DFT results

* a free-standing (111) film of 5 cation layers cut from rhombohedral (R3) HfO2, indexed on a 5.1 × 5.1 × 5.1 Å cell, bare, faces named by its polarization as cut: one-shot HSE06 on r2SCAN+rVV10 orbitals and geometries (remark: not checked against measurements; the film left that phase as it relaxed, and what it became depends on the search) slab energy in excess of the bulk crystal divided by the total area of both surfaces 0.873 J/m², energy measured from that of the bulk P21/c monoclinic structure 451.2 meV per cation
* unsupported 8-cation-layer (101) slab cleaved from ferroelectric o-ZrO₂ (Pca21), polar axis c, with 3 NH3 taken up on each face per 37 Å² cell: r2SCAN on r2SCAN+rVV10 geometries (remark: not checked against measurements; includes the effect of the field from its faces' net charge; it may have no barrier to the lower form; only metastable) surface excess energy per unit area relative to the parent crystal and gaseous NH₃ at 0 K, averaged over both sides 0.624 J/m², formation energy relative to monoclinic P21/c bulk and gas-phase NH₃ at 0 K 230.4 meV per cation, ΔE_ads per NH₃ vs. the bare slab (exothermic if negative) -0.986 eV
* T-phase (P42/nmc) Hf₀.₅Zr₀.₅O₂ (001) film with 6 layers of metal ions and vacuum on both sides, indexed on a 3.6 × 3.6 × 5.2 Å cell, Hf and Zr in alternate planes, with 1 NH3 taken up on each face per 26 Å² cell: one-shot HSE06 on r2SCAN+rVV10 orbitals and geometries (remark: not checked against measurements; the film left that phase as it relaxed, and what it became depends on the search) surface excess energy per unit area relative to the parent crystal and gaseous NH₃ at 0 K, averaged over both sides 0.400 J/m², formation energy relative to monoclinic P21/c bulk and gas-phase NH₃ at 0 K 232.2 meV per cation, ΔE_ads per NH₃ vs. the bare slab (exothermic if negative) -1.436 eV